DFT results

formula & symmetry & case & theory & remark & result & experiment \\
\hline
Sr2NbRuO6 & I4/m & - & r2SCAN+rVV10 & doubtful: it includes the strain energy of another functional's geometry & E_f -2.72 eV/atom & - \\
rock-salt SnSe & No. 225 & - & PBE & - & arithmetic mean of the Voigt and Reuss shear moduli 29.81 GPa; VRH Young's modulus 74.50 GPa; elastic constant C11 125.8 GPa; elastic constant C12 11.44 GPa; elastic constant C44 18.67 GPa; Poisson's ratio from the Hill-averaged bulk and shear moduli 0.249 & SnSe (α, Pnma): shear modulus 16 GPa, Young's modulus 39 GPa, Poisson's ratio 0.22 \\
Cd₂SSe & No. 156 & - & PET-OMAD-S (machine-learned potential) & - & cell volume per atom 26.4 Å³ per atom & - \\
Al₄GaInSb₆ & No. 156 & +0.8% biaxial strain in the (0001) plane & RPBE & - & computed bandgap 0.19 eV & - \\
SmSbTe & No. 129 & on the lattice of LaSbTe & PBE & - & mean NN distance 3.186 angstrom; mean Sm-site bond distance (CN = 9) 3.377 angstrom & - \\
Au₂Mn & No. 139 & - & revPBE & - & E_f -0.19 eV/atom & - \\
β-NaS & No. 194 & - & GW (G₀W₀@PBE) & - & computed bandgap 2.96 eV & - \\
D022 Al₃Ta & No. 139 & +2% uniaxial strain along [001], other dimensions held & vdW-DF-C09 & - & electronic density of states near the Fermi level (within about 0.2 eV) 0.165 states/eV per atom; avg. Fermi velocity v_F 3.484 10⁵ m/s; E_strained − E_unstrained 5.443 meV/atom; uniaxial stress (+ tensile, − compressive) 5.335 GPa & - \\
Sn₂OF₂ & No. 12 & -0.75% uniaxial strain along [001] & LDA & doubtful: the k-points may have missed a band edge, or a crossing of bands & computed bandgap 2.38 eV & - \\
Zn₅Ce & No. 191 & -1.2% biaxial strain in the (11-20) plane & PET-OMat-S (machine-learned potential) & - & E_strained − E_unstrained 2.158 meV/atom; average of the two in-plane principal stresses (tension taken as positive) -1.668 GPa & - \\
CaPdF6 & R-3 & - & PBE & - & E_f -2.29 eV/atom & - \\
AlFeBi₂O₆ & No. 146 & +2% biaxial strain in the (0001) plane & r2SCAN & not the ground state; doubtful: two programs disagree under PBEsol & E_strained − E_unstrained 9.635 meV/atom & - \\
Ruddlesden-Popper Sr2SnO4 & I4/mmm & -1% biaxial strain in the (001) plane & r2SCAN & - & reciprocal of the direction-averaged inverse hole effective mass 1.373 m₀; E_strained − E_unstrained 2.525 meV/atom; average of the two in-plane principal stresses (tension taken as positive) -2.507 GPa & - \\
GeH₄ & No. 63 & - & PBEsol & - & E_f 0.27 eV/atom & - \\
HFeSe₂ & No. 58 & - & PW91 & - & magnetic moment per atom 0.23 μB per atom & - \\
ReHf₃S₄Se₄ & No. 156 & at 4 GPa & PBE+D3(BJ) & - & cell length a 3.447 angstrom; c-axis lattice parameter 23.32 angstrom; D_calc 8.065 g/cm³; mean NN distance 2.542 angstrom; mean Hf-site bond distance (CN = 6) 2.581 angstrom & - \\